Ti₅Ru₆As(001) (Immm), t_film = 19.3 Å; DFT (r2SCAN); mean distance to the nearest neighbour 2.589 Å; distance between the film's outermost nuclei 17.50 Å; shortest distance between two atoms 2.460 Å